Computed values

Calculations on P-3m1 Pt2Al3(01-12) roughened by 0.5 monolayer of its own atoms on random lattice sites (averaged over 2 configurations, surface cell area 151 Å²) with LAK + Boltzmann transport (remark: the same calculation in r2SCAN missed its lab check on pure metals) yield a 1 − p, with p the Fuchs specularity parameter (0 for specular reflection) of 0.835, a current-direction-averaged slope of film resistivity versus inverse thickness per surface, thick-film limit of 24.32 μΩ cm nm, a (ρ − ρ_bulk)·d per surface of a thick film, current parallel to [2-1-10] of 18.38 μΩ cm nm and a (ρ − ρ_bulk)·d per surface of a thick film, current parallel to [01-1-1] of 30.28 μΩ cm nm. With PBEsol + Boltzmann transport, we obtain for single Al atom adsorbed on the bcc Mo(211) surface in each periodic cell (surface unit cell of area 146 Å²) (remark: the same calculation in r2SCAN missed its lab check) a 1 − p, with p the Fuchs specularity parameter (0 for specular reflection) of 0.595, a current-direction-averaged slope of film resistivity versus inverse thickness per surface, thick-film limit of 6.63 μΩ cm nm, a (ρ − ρ_bulk)·d per surface of a thick film, current parallel to [1-1-1] of 5.87 μΩ cm nm, a (ρ − ρ_bulk)·d per surface of a thick film, current parallel to [01-1] of 7.39 μΩ cm nm, a diffuse surface scattering cross section per defect of 24.5 Å² and a rise in ρd above the clean-surface value, normalised to one defect per nm² of 2.73 μΩ cm nm. Calculations on PdSi (MnP-type) (010) plane, no roughness or adsorbates (surface unit cell of area 137 Å²) with PBEsol + Boltzmann transport (remark: the same calculation in r2SCAN missed its lab check on pure metals) yield a 1 − p, with p the Fuchs specularity parameter (0 for specular reflection) of 0.438, a current-direction-averaged slope of film resistivity versus inverse thickness per surface, thick-film limit of 10.24 μΩ cm nm, a (ρ − ρ_bulk)·d per surface of a thick film, current parallel to [100] of 7.58 μΩ cm nm, a (ρ − ρ_bulk)·d per surface of a thick film, current parallel to [001] of 12.92 μΩ cm nm, a drift-momentum loss fraction 1 − p on electron scattering, as calculated before relaxation (specular = 0) of 0.426 and a (ρ − ρ_bulk)·d per surface of a thick film in the fully diffuse limit of 23.39 μΩ cm nm. With r2SCAN + Boltzmann transport, we obtain for silicon adsorption system on fcc copper (111) with one adsorbed atom per cell (surface unit cell of area 89 Å²) (remark: this method missed its lab check) a 1 − p, with p the Fuchs specularity parameter (0 for specular reflection) of 0.525, a (ρ − ρ_bulk)·d per surface of a thick film of 6.12 μΩ cm nm, a diffuse surface scattering cross section per defect of 28.9 Å² and a rise in ρd above the clean-surface value, normalised to one defect per nm² of 3.37 μΩ cm nm. With LAK + Boltzmann transport, we obtain for C54 TiSi2(001) under a thin melt-quenched Si3N4 layer (layer of 49 atoms per nm², mean of 2 samples, 157 Å² surface cell, with a the shortest axis and c the longest) (remark: the same calculation in r2SCAN missed its lab check on pure metals; a learned potential made the layer; the bare face reconstructs in this cell) a 1 − p, with p the Fuchs specularity parameter (0 for specular reflection) of 0.809, a current-direction-averaged slope of film resistivity versus inverse thickness per surface, thick-film limit of 13.24 μΩ cm nm, a (ρ − ρ_bulk)·d per surface of a thick film, current parallel to [100] of 14.62 μΩ cm nm and a (ρ − ρ_bulk)·d per surface of a thick film, current parallel to [010] of 11.84 μΩ cm nm. With LAK + Boltzmann transport, we obtain for D022 Al3Hf(112) with a flat, clean surface (surface unit cell of area 116 Å²) (remark: the same calculation in r2SCAN missed its lab check on pure metals) a 1 − p, with p the Fuchs specularity parameter (0 for specular reflection) of 0.717, a current-direction-averaged slope of film resistivity versus inverse thickness per surface, thick-film limit of 18.96 μΩ cm nm, a (ρ − ρ_bulk)·d per surface of a thick film, current parallel to [11-1] of 20.24 μΩ cm nm, a (ρ − ρ_bulk)·d per surface of a thick film, current parallel to [1-10] of 17.67 μΩ cm nm, a drift-momentum loss fraction 1 − p on electron scattering, as calculated before relaxation (specular = 0) of 0.720 and a (ρ − ρ_bulk)·d per surface of a thick film in the fully diffuse limit of 26.44 μΩ cm nm. With PBEsol + Boltzmann transport, we obtain for fcc Ir(111) with one adsorbed Si atom per cell (102 Å² surface cell) (remark: the same calculation in r2SCAN missed its lab check) a 1 − p, with p the Fuchs specularity parameter (0 for specular reflection) of 0.697, a (ρ − ρ_bulk)·d per surface of a thick film of 4.09 μΩ cm nm, a diffuse surface scattering cross section per defect of 16.5 Å² and a rise in ρd above the clean-surface value, normalised to one defect per nm² of 0.97 μΩ cm nm. Calculations on bcc Mo(100) under a graphene monolayer (surface unit cell of area 159 Å²) with r2SCAN + Boltzmann transport (remark: this method missed its lab check; the bare face reconstructs in this cell) yield a 1 − p, with p the Fuchs specularity parameter (0 for specular reflection) of 0.737 and a (ρ − ρ_bulk)·d per surface of a thick film of 9.43 μΩ cm nm. Calculations on Si-terminated fluorite CoSi2(111) with a flat, clean surface (cleavage plane chosen to leave the surface layer 1.53 Å above the adjacent (Si) layer, primitive (1×1) cell) with PBEsol + Boltzmann transport (remark: the same calculation in r2SCAN missed its lab check on pure metals) yield a 1 − p, with p the Fuchs specularity parameter (0 for specular reflection) of 0.342, a (ρ − ρ_bulk)·d per surface of a thick film of 6.36 μΩ cm nm, a drift-momentum loss fraction 1 − p on electron scattering, as calculated before relaxation (specular = 0) of 0.335 and a (ρ − ρ_bulk)·d per surface of a thick film in the fully diffuse limit of 18.58 μΩ cm nm. Calculations on Mo-terminated A15 Mo3Al(111) with a flat, clean surface (p(1×1) cell) with PBEsol + Boltzmann transport (remark: the same calculation in r2SCAN missed its lab check on pure metals) yield a 1 − p, with p the Fuchs specularity parameter (0 for specular reflection) of 1.214, a (ρ − ρ_bulk)·d per surface of a thick film of 28.58 μΩ cm nm, a drift-momentum loss fraction 1 − p on electron scattering, as calculated before relaxation (specular = 0) of 1.211 and a (ρ − ρ_bulk)·d per surface of a thick film in the fully diffuse limit of 23.54 μΩ cm nm. Calculations on hcp Ru(10-10) roughened by a half-monolayer strip of its own atoms between two straight steps (cut with its top layer 0.78 Å above the next, steps about 12.8 Å apart, 69 Å² surface cell) with PBEsol + Boltzmann transport (remark: the same calculation in r2SCAN missed its lab check) yield a 1 − p, with p the Fuchs specularity parameter (0 for specular reflection) of 0.564, a current-direction-averaged slope of film resistivity versus inverse thickness per surface, thick-film limit of 3.83 μΩ cm nm, a single-surface contribution to Δρ·d in a thick film with [1-210] current parallel to the steps of 3.66 μΩ cm nm and a thickness times the resistivity added by one surface of a thick film, for current crossing the steps along [0001] of 3.96 μΩ cm nm. With LAK + Boltzmann transport, we obtain for fcc Rh(100) with 7.8 F atoms per nm², deposited at random and annealed (mean of 2 samples, 116 Å² surface cell) (remark: the same calculation in r2SCAN missed its lab check) a 1 − p, with p the Fuchs specularity parameter (0 for specular reflection) of 0.884 and a (ρ − ρ_bulk)·d per surface of a thick film of 5.83 μΩ cm nm. With PBEsol + Boltzmann transport, we obtain for C54 TiSi2(100) with a flat, clean surface (primitive surface cell, with a the shortest axis and c the longest) (remark: the same calculation in r2SCAN missed its lab check on pure metals) a 1 − p, with p the Fuchs specularity parameter (0 for specular reflection) of 0.429, a current-direction-averaged slope of film resistivity versus inverse thickness per surface, thick-film limit of 11.27 μΩ cm nm, a (ρ − ρ_bulk)·d per surface of a thick film, current parallel to [010] of 10.55 μΩ cm nm, a (ρ − ρ_bulk)·d per surface of a thick film, current parallel to [001] of 12.00 μΩ cm nm, a drift-momentum loss fraction 1 − p on electron scattering, as calculated before relaxation (specular = 0) of 0.385 and a (ρ − ρ_bulk)·d per surface of a thick film in the fully diffuse limit of 26.27 μΩ cm nm. With r2SCAN + Boltzmann transport, we obtain for L12 Ni3Si(111) with a flat, clean surface (p(1×1) cell) (remark: this method missed its lab check on pure metals) a 1 − p, with p the Fuchs specularity parameter (0 for specular reflection) of 0.633, a (ρ − ρ_bulk)·d per surface of a thick film of 31.91 μΩ cm nm, a drift-momentum loss fraction 1 − p on electron scattering, as calculated before relaxation (specular = 0) of 0.636 and a (ρ − ρ_bulk)·d per surface of a thick film in the fully diffuse limit of 50.37 μΩ cm nm. With PBEsol + Boltzmann transport, we obtain for thin melt-and-quench SiOCH overlayer on the (100) surface of bcc W (53 atoms/nm² layer, averaged over 2 samples, 161 Å² surface cell) (remark: the same calculation in r2SCAN missed its lab check; a learned potential made the layer; the bare face reconstructs in this cell; a lower electronic state was found but not used) a 1 − p, with p the Fuchs specularity parameter (0 for specular reflection) of 0.805 and a (ρ − ρ_bulk)·d per surface of a thick film of 13.93 μΩ cm nm. With LAK + Boltzmann transport, we obtain for clean Si-terminated IrSi(101) surface (MnP-type structure) (cut with its top layer 0.52 Å above the next (Si) layer, termination variant 1, primitive surface cell) (remark: the same calculation in r2SCAN missed its lab check on pure metals) a 1 − p, with p the Fuchs specularity parameter (0 for specular reflection) of 0.767, a current-direction-averaged slope of film resistivity versus inverse thickness per surface, thick-film limit of 26.55 μΩ cm nm, a (ρ − ρ_bulk)·d per surface of a thick film, current parallel to [010] of 0.38 μΩ cm nm, a (ρ − ρ_bulk)·d per surface of a thick film, current parallel to [10-1] of 52.81 μΩ cm nm, a drift-momentum loss fraction 1 − p on electron scattering, as calculated before relaxation (specular = 0) of 0.687 and a (ρ − ρ_bulk)·d per surface of a thick film in the fully diffuse limit of 34.61 μΩ cm nm. With PBEsol + Boltzmann transport, we obtain for bcc W(110) roughened by a compact island of about half a monolayer of its own atoms (114 Å² surface cell) (remark: the same calculation in r2SCAN missed its lab check) a 1 − p, with p the Fuchs specularity parameter (0 for specular reflection) of 0.732, a current-direction-averaged slope of film resistivity versus inverse thickness per surface, thick-film limit of 9.82 μΩ cm nm, a (ρ − ρ_bulk)·d per surface of a thick film, current parallel to [001] of 12.05 μΩ cm nm and a (ρ − ρ_bulk)·d per surface of a thick film, current parallel to [1-10] of 7.59 μΩ cm nm. With r2SCAN + Boltzmann transport, we obtain for the (111) surface of fcc aluminum covered by an ordered oxygen overlayer of one atom per primitive surface cell (p(1×1) cell) (remark: this method missed its lab check; the layer's order was imposed; the layer has no moiré or disorder to scatter from) a 1 − p, with p the Fuchs specularity parameter (0 for specular reflection) of 0.722 and a (ρ − ρ_bulk)·d per surface of a thick film of 6.84 μΩ cm nm. Calculations on CsCl-type IrAl(110) with 7.9 O atoms per nm², deposited at random and annealed (mean of 2 samples, 101 Å² surface cell) with LAK + Boltzmann transport (remark: the same calculation in r2SCAN missed its lab check on pure metals; a wider cell would probably scatter more) yield a 1 − p, with p the Fuchs specularity parameter (0 for specular reflection) of 0.419, a current-direction-averaged slope of film resistivity versus inverse thickness per surface, thick-film limit of 20.48 μΩ cm nm, a (ρ − ρ_bulk)·d per surface of a thick film, current parallel to [001] of 10.28 μΩ cm nm and a (ρ − ρ_bulk)·d per surface of a thick film, current parallel to [1-10] of 30.98 μΩ cm nm. Calculations on Pnma Rh2Si(010) roughened by a half-monolayer strip of its own atoms between two straight steps (neighbouring steps ca. 14.7 Å apart, surface area 161 Å² per cell) with PBEsol + Boltzmann transport (remark: the same calculation in r2SCAN missed its lab check on pure metals) yield a 1 − p, with p the Fuchs specularity parameter (0 for specular reflection) of 0.741, a current-direction-averaged slope of film resistivity versus inverse thickness per surface, thick-film limit of 16.84 μΩ cm nm, a single-surface contribution to Δρ·d in a thick film with [100] current parallel to the steps of 21.85 μΩ cm nm and a thickness times the resistivity added by one surface of a thick film, for current crossing the steps along [001] of 11.76 μΩ cm nm. With PBEsol + Boltzmann transport, we obtain for fcc Al(111) under a thin melt-quenched Ru layer (layer of 29 atoms per nm², mean of 2 samples, 111 Å² surface cell) (remark: the same calculation in r2SCAN missed its lab check; a learned potential made the layer; so thin a layer can crystallize, which makes the result depend on the cell) a 1 − p, with p the Fuchs specularity parameter (0 for specular reflection) of 0.924 and a (ρ − ρ_bulk)·d per surface of a thick film of 8.25 μΩ cm nm. Calculations on CaF2-type AuAl2(110) with a single adsorbed C atom per supercell (surface unit cell of area 153 Å²) with LAK + Boltzmann transport (remark: the same calculation in r2SCAN missed its lab check on pure metals; the bare face reconstructs in this cell) yield a 1 − p, with p the Fuchs specularity parameter (0 for specular reflection) of 0.755, a current-direction-averaged slope of film resistivity versus inverse thickness per surface, thick-film limit of 13.42 μΩ cm nm, a (ρ − ρ_bulk)·d per surface of a thick film, current parallel to [1-10] of 14.09 μΩ cm nm, a (ρ − ρ_bulk)·d per surface of a thick film, current parallel to [001] of 12.76 μΩ cm nm, a diffuse surface scattering cross section per defect of 72.7 Å² and a rise in ρd above the clean-surface value, normalised to one defect per nm² of 12.93 μΩ cm nm. With LAK + Boltzmann transport, we obtain for hcp Ru(11-20) under a thin melt-quenched TiN layer (layer of 45 atoms per nm², mean of 2 samples, 80 Å² surface cell) (remark: the same calculation in r2SCAN missed its lab check; a learned potential made the layer; so thin a layer can crystallize, which makes the result depend on the cell) a 1 − p, with p the Fuchs specularity parameter (0 for specular reflection) of 0.685, a current-direction-averaged slope of film resistivity versus inverse thickness per surface, thick-film limit of 5.26 μΩ cm nm, a (ρ − ρ_bulk)·d per surface of a thick film, current parallel to [0001] of 3.02 μΩ cm nm and a (ρ − ρ_bulk)·d per surface of a thick film, current parallel to [1-100] of 7.50 μΩ cm nm. Calculations on clean Si-terminated RhSi(001) surface (MnP-type structure) (cleavage plane chosen to leave the surface layer 0.93 Å above the adjacent (Rh) layer, primitive (1×1) cell) with LAK + Boltzmann transport (remark: the same calculation in r2SCAN missed its lab check on pure metals) yield a 1 − p, with p the Fuchs specularity parameter (0 for specular reflection) of 0.253, a current-direction-averaged slope of film resistivity versus inverse thickness per surface, thick-film limit of 36.01 μΩ cm nm, a (ρ − ρ_bulk)·d per surface of a thick film, current parallel to [010] of 4.15 μΩ cm nm, a (ρ − ρ_bulk)·d per surface of a thick film, current parallel to [100] of 67.88 μΩ cm nm, a drift-momentum loss fraction 1 − p on electron scattering, as calculated before relaxation (specular = 0) of 0.323 and a (ρ − ρ_bulk)·d per surface of a thick film in the fully diffuse limit of 142.39 μΩ cm nm.